Simulation summary

Within DFT-PBEsol, trigonal MgMoF6 [P-31c] (+0.8% (0001) biaxial strain) is found to have a magnetization M of 0.25 μ_B/atom.
Sr4Al2Ge2BiAs [Pm] was studied in DFT-PBEsol, where its a equals 7.743 Å, its cell parameter along the b axis equals 4.269 Å, its unit-cell edge length c equals 9.574 Å, its D_calc equals 4.538 g/cm3, its mean distance to the closest neighbouring atom equals 2.739 Å and its conventional unit cell angle β equals 105.5 deg.